C13H14FNO2S2Si (P-1) | r²SCAN+rVV10 | valence-band separation Ev1 − Ev2 0.10 eV
TlSnPS4 (Pna21) | r²SCAN+rVV10 | valence-band separation Ev1 − Ev2 0.01 eV
K2MgZnP2 (Ibam) | r2SCAN meta-GGA | valence-band separation Ev1 − Ev2 0.00 eV
C14H10N6 (P-1) | r²SCAN+rVV10 | valence-band separation Ev1 − Ev2 0.14 eV
C4H14Cl2N2O (C2/c) | r²SCAN+rVV10 | valence-band separation Ev1 − Ev2 0.00 eV
Sr3Ge2B6O16 (P-1) | r2SCAN meta-GGA | valence-band separation Ev1 − Ev2 0.03 eV
ThHfN2Se (P21/m) | r2SCAN meta-GGA | valence-band separation Ev1 − Ev2 0.50 eV
CsRbAgSb (Ama2) | r²SCAN+rVV10 | valence-band separation Ev1 − Ev2 0.09 eV